compound & space group & theory & remark & result \\
\hline
VSe2 & P-3m1 & PBE+D3(BJ) & - & density of states within about 0.2 eV of the Fermi energy 0.708 states/eV per atom; average band velocity magnitude at EF 3.230 10⁵ m/s; near-EF spin polarization 0.27 %; maximum site-projected spin moment 0.355 μ_B; Drude plasma energy ħω_p averaged over directions 3.504 eV; intraband plasma frequency ωp (E ∥ ab) 3.963 eV \\
MgGe₂PbO₅ & P3m1, no. 156 & DFT (LDA) & doubtful: it includes the strain energy of another functional's geometry & E_f -1.33 eV atom⁻¹ \\
YGaN₂ & R3̄m, no. 166 & PET-MAD-S 1.6 (machine-learned potential) & - & shear modulus (VRH average) 59.79 GPa; modulus of elasticity (Hill average) 161.9 GPa; elastic constant C11 328.2 GPa; elastic constant C12 139.7 GPa; elastic constant C13 94.91 GPa; elastic constant C33 351.5 GPa \\
HfTiO4 & P-4m2 & SevenNet-0 (machine-learned potential) & - & volume 10.7 Å³/atom \\